Calculations on MnSe$_{2}$O$_{6}$ [P2$_{1}$/c, No. 14] (+3% uniaxial strain along [001]) with PET-OMat-S (machine-learned potential) yield an average volume per atom of 14.8 Å3/atom.